FeCl4 (Cmmm)
functional: HSE06
calculated band-gap energy: 0.0 eV

MgZn4Ga2 (P-1)
functional: r²SCAN
calculated band-gap energy: 0.0 eV